Simulation summary

H-decorated O vacancy near the interface of amorphous SiO₂ on amorphous InGaZnO₄ (interface model 2), depth in a-SiO₂ = 1.7 Å, relative to interface 1 by HISS (remark: one site in one model; a metastable level in HSE06; the passivant doesn't stay bonded at the defect; includes a wider rearrangement of the stack; an unsure charge correction; the same calculation in HSE06 missed its lab check) => Et − Ev (+3/+2), a-InGaZnO₄ 3.15 eV
O vacancy with added N near the amorphous Al₂O₃/amorphous InGaZnO₄ interface, depth in a-Al₂O₃ = 0.4 Å, relative to interface 2 by HISS (remark: one site in one model; includes a wider rearrangement of the stack; an unsure charge correction; the same calculation in HSE06 missed its lab check) => Et − Ev (+4/+2), a-InGaZnO₄ 2.36 eV